Simulation summary

[r2SCAN] (001)-oriented alpha-AgVO3 surface (C2/c), 10.6 Å thick: ionization potential = 7.09 eV
[r2SCAN] BaCo3NiO8 (R-3m): highest spin magnetic moment among all atomic sites = 0.280 μ_B
[PBEsol] IrNi6Cu3Ag2 (Immm): magnetic moment per atom = 0.17 Bohr magnetons per atom
[HISS] BaCu8P4 (P-1): computed band-gap energy = 0.00 eV
[LDA (VWN)] (010)-oriented RuIrO4 surface (Cmmm), 9.5 Å thick: DOS within ~0.2 eV of E_F = 0.576 states/eV per atom
[r2SCAN] Hg2ZnSTe2 (I-4m2): unit-cell edge length a = 4.388 Å, lattice parameter c = 18.60 Å
[LDA] Ti8In2C3N3 (P-3m1): DOS within ~0.4 eV of E_F = 0.351 states/eV per atom
[HSE06] La3RhAg2In3 (P31m), In_{Ag}⁰ center, supercell of 27 atoms: DOS within ~0.4 eV of E_F = 0.682 states/eV per atom
[PET-MAD-S 1.6 (machine-learned potential)] Sr2Ca (I4/mmm), (110) surface, 11.6 Å film: γ_surf = 0.42 J/m^2
[HSE06] VNi5As (P4/mmm): computed band-gap energy = 0.00 eV
[PBEsol] ScCo4Zn (F-43m): DOS within ~0.4 eV of E_F = 1.158 states/eV per atom, degree of spin polarisation around E_F = -54.63 %, highest spin magnetic moment among all atomic sites = 1.199 μ_B
[MS1] Zr3Ru4Ga (P4/mmm), neutral Ga vacancy, 32-atom cell, from the pure elements (remark: doubtful: it includes the strain energy of another functional's geometry): ΔE_f = 3.63 eV
[r2SCAN] TaWRu6 (P4/mmm), neutral Ta vacancy, 32-atom cell, from the pure elements: ΔE_f = 4.82 eV
[HSE06] Bi4Si3O12 (I-43d), Re substituting for Si, 1 in 6: computed E_LUMO − E_HOMO = 2.079 eV, net spin magnetization integrated over the cell = 1 μ_B, highest spin magnetic moment among all atomic sites = 0.811 μ_B
[vdW-DF2] MgY2Rh3 (P-3m1), Pd_{Rh} center (next to 4 Mg and 4 Y), on 1 of 18 sublattice sites: DOS within ~0.4 eV of E_F = 0.363 states/eV per atom
[PBEsol] (100)-oriented Rh4Ni5 surface (I4/mmm), 15.5 Å thick: γ_surf = 2.82 J/m^2